Computed values

compound; space group; case; functional; remark; result
Suzuki-type Li6MgBr8; Fm-3m; electrons; r2SCAN + SOC; -; "Seebeck coefficient at 300 K (doping 1e+18 per cm³) -358 μV/K; Seebeck coefficient at 300 K (doping 1e+19 per cm³) -173 μV/K; Seebeck coefficient at 300 K (doping 1e+20 per cm³) -50 μV/K"
HoPO4; I4_1/amd; conduction-band electrons; r2SCAN + SOC; -; "Seebeck coefficient at 300 K (doping 1e+18 per cm³) -672 μV/K; Seebeck coefficient at 300 K (doping 1e+19 per cm³) -474 μV/K; Seebeck coefficient at 300 K (doping 1e+20 per cm³) -280 μV/K; Seebeck coefficient at 300 K (doping 1e+21 per cm³) -109 μV/K"
LaTaON2; Fmmm; electrons; HSE06 + SOC; -; "Seebeck coefficient at 300 K (doping 1e+18 per cm³) -513 μV/K; Seebeck coefficient at 300 K (doping 1e+19 per cm³) -318 μV/K; Seebeck coefficient at 300 K (doping 1e+20 per cm³) -144 μV/K; Seebeck coefficient at 300 K (doping 1e+21 per cm³) -36 μV/K"
RbOH·H2O; Cmc2_1; hole carriers; r2SCAN + SOC; The holes are so heavy that they may hop rather than move in bands, which the calculation assumes; "Seebeck coefficient at 300 K (doping 1e+18 per cm³) 862 μV/K; Seebeck coefficient at 300 K (doping 1e+19 per cm³) 664 μV/K; Seebeck coefficient at 300 K (doping 1e+20 per cm³) 465 μV/K; Seebeck coefficient at 300 K (doping 1e+21 per cm³) 267 μV/K"
La4O4Se3; Amm2; conduction-band electrons; r2SCAN + SOC; -; "Seebeck coefficient at 300 K (doping 1e+18 per cm³) -476 μV/K; Seebeck coefficient at 300 K (doping 1e+19 per cm³) -283 μV/K; Seebeck coefficient at 300 K (doping 1e+20 per cm³) -129 μV/K; Seebeck coefficient at 300 K (doping 1e+21 per cm³) -43 μV/K"
Mg2V2O7; C2/c; holes; HSE06 + SOC; The holes are so heavy that they may hop rather than move in bands, which the calculation assumes; "Seebeck coefficient at 300 K (doping 1e+18 per cm³) 748 μV/K; Seebeck coefficient at 300 K (doping 1e+19 per cm³) 550 μV/K; Seebeck coefficient at 300 K (doping 1e+20 per cm³) 353 μV/K; Seebeck coefficient at 300 K (doping 1e+21 per cm³) 164 μV/K"
WOCl4; I4; hole carriers; HSE06 + SOC; The holes are so heavy that they may hop rather than move in bands, which the calculation assumes; "Seebeck coefficient at 300 K (doping 1e+18 per cm³) 803 μV/K; Seebeck coefficient at 300 K (doping 1e+19 per cm³) 604 μV/K; Seebeck coefficient at 300 K (doping 1e+20 per cm³) 406 μV/K; Seebeck coefficient at 300 K (doping 1e+21 per cm³) 206 μV/K"
PdSnS3; C2/m; hole carriers; HSE06 + SOC; -; "Seebeck coefficient at 300 K (doping 1e+18 per cm³) 515 μV/K; Seebeck coefficient at 300 K (doping 1e+19 per cm³) 318 μV/K; Seebeck coefficient at 300 K (doping 1e+20 per cm³) 133 μV/K; Seebeck coefficient at 300 K (doping 1e+21 per cm³) 28 μV/K"
AgPSe3; C2/m; conduction-band electrons; HSE06 + SOC; -; "Seebeck coefficient at 300 K (doping 1e+18 per cm³) -533 μV/K; Seebeck coefficient at 300 K (doping 1e+19 per cm³) -340 μV/K; Seebeck coefficient at 300 K (doping 1e+20 per cm³) -176 μV/K; Seebeck coefficient at 300 K (doping 1e+21 per cm³) -77 μV/K"
Sr3SiO5; P4/ncc; electrons; r2SCAN + SOC; -; "Seebeck coefficient at 300 K (doping 1e+18 per cm³) -382 μV/K; Seebeck coefficient at 300 K (doping 1e+19 per cm³) -194 μV/K; Seebeck coefficient at 300 K (doping 1e+20 per cm³) -60 μV/K; Seebeck coefficient at 300 K (doping 1e+21 per cm³) -42 μV/K"
IrSF; P3m1; hole carriers; HSE06 + SOC; -; "Seebeck coefficient at 300 K (doping 1e+18 per cm³) 539 μV/K; Seebeck coefficient at 300 K (doping 1e+19 per cm³) 341 μV/K; Seebeck coefficient at 300 K (doping 1e+20 per cm³) 151 μV/K; Seebeck coefficient at 300 K (doping 1e+21 per cm³) 45 μV/K"
Zn2SiO4-III; Pnma; hole carriers; HSE06 + SOC; -; "Seebeck coefficient at 300 K (doping 1e+18 per cm³) 606 μV/K; Seebeck coefficient at 300 K (doping 1e+19 per cm³) 409 μV/K; Seebeck coefficient at 300 K (doping 1e+20 per cm³) 227 μV/K; Seebeck coefficient at 300 K (doping 1e+21 per cm³) 112 μV/K"
La2Zr2O7; Cmc2_1; conduction-band electrons; r2SCAN + SOC; -; "Seebeck coefficient at 300 K (doping 1e+18 per cm³) -582 μV/K; Seebeck coefficient at 300 K (doping 1e+19 per cm³) -385 μV/K; Seebeck coefficient at 300 K (doping 1e+20 per cm³) -195 μV/K; Seebeck coefficient at 300 K (doping 1e+21 per cm³) -33 μV/K"
ordered Ga0.5Al0.5N; P3m1; conduction-band electrons; HSE06 + SOC; -; "Seebeck coefficient at 300 K (doping 1e+18 per cm³) -318 μV/K; Seebeck coefficient at 300 K (doping 1e+19 per cm³) -139 μV/K; Seebeck coefficient at 300 K (doping 1e+20 per cm³) -37 μV/K"
SnGe2Si; I-42d; electrons; r2SCAN + SOC; The undoped crystal's own electrons and holes change the coefficient by 10 μV/K or more up to 10¹⁸ per cm³ at 600 K and up to 10¹⁹ at 900 K, and the second set's often at heavier doping and lower temperature too. Those values hang on the gap, and on giving electrons and holes the same relaxation time. r2SCAN usually makes a gap too narrow. HSE06 gives these bands a gap of 0.92 eV; "Seebeck coefficient at 300 K (doping 1e+18 per cm³) -467 μV/K; Seebeck coefficient at 300 K (doping 1e+19 per cm³) -275 μV/K; Seebeck coefficient at 300 K (doping 1e+20 per cm³) -115 μV/K; Seebeck coefficient at 300 K (doping 1e+21 per cm³) -39 μV/K"
K2Al2O3F2; C2/m; conduction-band electrons; HSE06 + SOC; -; "Seebeck coefficient at 300 K (doping 1e+18 per cm³) -404 μV/K; Seebeck coefficient at 300 K (doping 1e+19 per cm³) -213 μV/K; Seebeck coefficient at 300 K (doping 1e+20 per cm³) -68 μV/K"
NaAu(SO4)2; P2_1/c; hole carriers; HSE06 + SOC; The holes are so heavy that they may hop rather than move in bands, which the calculation assumes; "Seebeck coefficient at 300 K (doping 1e+18 per cm³) 733 μV/K; Seebeck coefficient at 300 K (doping 1e+19 per cm³) 535 μV/K; Seebeck coefficient at 300 K (doping 1e+20 per cm³) 340 μV/K; Seebeck coefficient at 300 K (doping 1e+21 per cm³) 158 μV/K"
ZnInAlSe4; I-4; holes; HSE06 + SOC; -; "Seebeck coefficient at 300 K (doping 1e+18 per cm³) 480 μV/K; Seebeck coefficient at 300 K (doping 1e+19 per cm³) 295 μV/K; Seebeck coefficient at 300 K (doping 1e+20 per cm³) 155 μV/K; Seebeck coefficient at 300 K (doping 1e+21 per cm³) 63 μV/K"
SnC2O4; C2/c; conduction-band electrons; r2SCAN + SOC; The electrons are so heavy that they may hop rather than move in bands, which the calculation assumes; "Seebeck coefficient at 300 K (doping 1e+18 per cm³) -740 μV/K; Seebeck coefficient at 300 K (doping 1e+19 per cm³) -542 μV/K; Seebeck coefficient at 300 K (doping 1e+20 per cm³) -345 μV/K; Seebeck coefficient at 300 K (doping 1e+21 per cm³) -154 μV/K"
InSbO4; P2_1/c; hole carriers; r2SCAN + SOC; -; "Seebeck coefficient at 300 K (doping 1e+18 per cm³) 568 μV/K; Seebeck coefficient at 300 K (doping 1e+19 per cm³) 372 μV/K; Seebeck coefficient at 300 K (doping 1e+20 per cm³) 187 μV/K; Seebeck coefficient at 300 K (doping 1e+21 per cm³) 64 μV/K"
CaTi2SnO6; Amm2; holes; HSE06 + SOC; -; "Seebeck coefficient at 300 K (doping 1e+18 per cm³) 570 μV/K; Seebeck coefficient at 300 K (doping 1e+19 per cm³) 372 μV/K; Seebeck coefficient at 300 K (doping 1e+20 per cm³) 181 μV/K; Seebeck coefficient at 300 K (doping 1e+21 per cm³) 47 μV/K"
ordered Hg0.5Zn0.5S; I-42d; conduction-band electrons; r2SCAN + SOC; -; "Seebeck coefficient at 300 K (doping 1e+18 per cm³) -226 μV/K; Seebeck coefficient at 300 K (doping 1e+19 per cm³) -79 μV/K; Seebeck coefficient at 300 K (doping 1e+20 per cm³) -24 μV/K"
RhAsS4; C2/m; hole carriers; r2SCAN + SOC; The undoped crystal's own electrons and holes change the coefficient by 10 μV/K or more up to 10¹⁹ per cm³ at 900 K, and the second set's often at heavier doping and lower temperature too. Those values hang on the gap, and on giving electrons and holes the same relaxation time. r2SCAN usually makes a gap too narrow. HSE06 gives these bands a gap of 1.41 eV; "Seebeck coefficient at 300 K (doping 1e+18 per cm³) 713 μV/K; Seebeck coefficient at 300 K (doping 1e+19 per cm³) 515 μV/K; Seebeck coefficient at 300 K (doping 1e+20 per cm³) 319 μV/K; Seebeck coefficient at 300 K (doping 1e+21 per cm³) 140 μV/K"
MgZn2(AsO4)2; P2_1/c; conduction-band electrons; r2SCAN + SOC; -; "Seebeck coefficient at 300 K (doping 1e+18 per cm³) -372 μV/K; Seebeck coefficient at 300 K (doping 1e+19 per cm³) -185 μV/K; Seebeck coefficient at 300 K (doping 1e+20 per cm³) -55 μV/K"